Calculations on U2CoGe2 (11-2) (C2/m, no. 12) with r2SCAN meta-GGA yield a surface energy per unit area of 1.40 J m-2.
With RPBE, we obtain for Gd3GaO (100) (Pnma, no. 62) a H adsorption energy (RPBE) of -0.80 eV.
Calculations on Au31GaS16 (R-3m, no. 166) (treated as non-magnetic) with B3LYP yield a formation energy per atom of -0.27 eV atom⁻¹.
With r2SCAN meta-GGA, we obtain for L21 Pd2ZrAl (111) a surface energy per unit area of 1.68 J m-2.
With r2SCAN+rVV10, we obtain for AcFeN2 (P3121, no. 152) a mean atomic volume of 15.7 Å³/atom.
Calculations on Sc5HfN5 (C2/m, no. 12) with r2SCAN+rVV10 yield an incompressibility of 196 GPa.
With r2SCAN (on a learned potential's structures, which DFT didn't relax again where its forces were small, with any size correction from that potential's own relaxations), we obtain for rutile titania (ion: H, by: interstitial, directions: 1) a diffusion barrier of interstitial hydrogen along the most favourable path of 0.674 eV.
Calculations on the S_{i} defect in Zr5O2N5 (C2/m, no. 12) with r2SCAN meta-GGA (remark: with one N atom pushed out of its site, with the framework broken) yield a binding energy of an extra sulfur atom to the host lattice of -2.53 eV.
With r2SCAN+U, we obtain for Mn4OF6 (P42/nmc, no. 137) a modulus of elasticity in shear of 40 GPa and a Young's modulus E of 108 GPa.
Calculations on BaIn2Sb4 (Pnma, no. 62) (compare: mixture) with LDA against the same mixture relaxed again yield a LDA decomposition energy (compound minus competing-phase mixture) of -6 meV atom⁻¹.
With r2SCANh, we obtain for RbNdS2 (R-3m) (remark: 4f levels left out) a calculated minimum direct energy gap of 3.67 eV and a calculated electronic band gap Eg with SOC included of 3.13 eV.
With r2SCAN meta-GGA, we obtain for ScZr2Ni (Cmcm, no. 63) a modulus of elasticity in shear of 37 GPa and a Young's modulus E of 97 GPa.
Calculations on the v_{N}⁰ defect in Ti4VN4 (I4/m, no. 87) (N-rich conditions) with r2SCAN meta-GGA yield an E_form of 3.62 eV.
Calculations on Cu2NiMnO4 (P2/m, no. 10) with r2SCAN+U yield a highest magnetic moment on any atom of 2.78 μ_B, a magnetisation μ0M of 0.00 T and a FM stabilisation energy against the most favourable competing order of -17 meV per magnetic atom.
Calculations on Lu24Cu7VO48 (P1, no. 1) with r2SCAN+U yield a mass density of 9.26 g/cc and a formation energy with respect to competing phases of 73 meV atom⁻¹.
With r2SCAN meta-GGA, we obtain for Hf4InN2 (110) (Cmcm, no. 63) a surface energy per unit area of 1.71 J m-2.
Calculations on the (10-10) surface of TiAsH (P-6m2) with r2SCAN+rVV10 yield a surface energy per unit area of 1.96 J m-2.
With DFT-LDA, we obtain for Sc4HfN4 (R-3m, no. 166) a formation energy per atom of -2.06 eV atom⁻¹.
Calculations on ErTi2Fe9 (R-3m, no. 166) with r2SCAN meta-GGA yield a mass density of 7.68 g/cc, a formation energy with respect to competing phases of 3 meV atom⁻¹ and a DOS at EF of 0.41 per eV per atom.
With r2SCAN meta-GGA, we obtain for Rh2Si (I4/mcm) a mass density of 9.79 g/cc, a formation energy with respect to competing phases of 140 meV atom⁻¹, a cohesive energy per atom of 5.79 eV atom⁻¹ and a DOS at EF of 0.84 per eV per atom. When Rh2Si (PbCl2 type, Pnma) is measured, the density is 9.899 g/cm³ (X-ray density).
Calculations on CsNb12S16 (P-3, no. 147) (treated as non-magnetic) with r2SCAN meta-GGA yield a calculated E_gap of 0.00 eV.
With r2SCAN meta-GGA, we obtain for UCo4B (P6/mmm) a modulus of elasticity in shear of 82 GPa and a Young's modulus E of 213 GPa.
Calculations on Li2CdSiSe4 (I-4, no. 82) with HSE06 hybrid DFT yield a calculated minimum direct energy gap of 3.57 eV and a calculated electronic band gap Eg with SOC included of 3.43 eV.
Calculations on BiAsSe3 (0001) (R3m, no. 160) with band alignment in G0W0 (on r2SCAN's bands) yield a quasiparticle ionisation energy (IE) from G_0W_0 of 5.91 eV, an EA (G0W0) of 5.38 eV, a CBM energy above the H⁺/H₂ redox level at pH 7 (G₀W₀) of -1.36 eV, a hole driving force for water oxidation (G0W0, pH 7) of 0.65 eV and a min(HER margin, OER margin) at pH = 7 (G0W0, lowest-energy facet) of -1.36 eV.